BaLa2O4 in Pnma
functional: r2SCAN+rVV10
heat of formation: -3.49 eV atom⁻¹

MgFe4Al8 in I4/mmm
functional: r2SCAN
total magnetic moment per atom: 0.00 Bohr magnetons per atom

LaPdBi in P63/mmc
functional: r2SCAN+rVV10
total magnetic moment per atom: 0.00 Bohr magnetons per atom

EuTcH8 in Amm2
functional: r2SCAN
density: 4.79 g/cc
decomposition energy (negative if stable): 83 meV per atom
atomization energy per atom: 2.90 eV atom⁻¹
density of states at the Fermi level: 0.49 per eV per atom

K2ThO3 in C2/m
functional: PBE
density: 5.20 g/cc
decomposition energy (negative if stable): -146 meV per atom
atomization energy per atom: 5.49 eV atom⁻¹
expt.: K2ThO3 (monoclinic, Li2TiO3 type, C2/c): density 5.4 g/cm³ (experimental density)

Sc2Ni2Sn in P4/mbm
functional: r2SCAN, Reuss's bound at 300 K
bulk modulus in the Reuss approximation at T = 300 K from the r2SCAN meta-GGA: 105.9 GPa

K2MgSbI in P4/nmm
functional: DD-RSH-CAM with spin-orbit coupling
theoretical electronic band gap: 2.20 eV

MgH2F4 in P21/c, orbitals: F H Mg
functional: r2SCAN+rVV10
F p-projected share of the lowest unoccupied states of the isolated monolayer: 4 %
proportion of hydrogen s states at the bottom of the conduction band of a free-standing single layer: 21 %
proportion of magnesium s states at the bottom of the conduction band of a free-standing single layer: 45 %

Gd2LuPt2 in C2/m
functional: r2SCAN
heat of formation: -1.08 eV atom⁻¹

MnTiBr4 in P-3m1
functional: r2SCAN+rVV10
mean atomic volume: 26.2 Å³/atom

Cu2SiTe3 in Imm2
functional: r2SCAN
mean atomic volume: 26.0 Å³/atom

δ-AlO(OH) in Pmn21
functional: HSE06
theoretical electronic band gap: 7.88 eV

La2Si2O7 in C2/m
functional: HSE06
theoretical smallest direct band-gap energy E_g,dir: 6.31 eV

CuHf2PS6 in R3
functional: r2SCAN+rVV10
density: 5.16 g/cc
atomization energy per atom: 5.05 eV atom⁻¹

Ba2CrOsO6 in Fm-3m, transition: Curie
functional: r2SCAN linear response
Curie-Weiss temperature from linear response: -848 K
linear-response magnon bandwidth W: 162 meV

Mg2NiGe in P63/mmc
functional: r2SCAN
mean atomic volume: 16.9 Å³/atom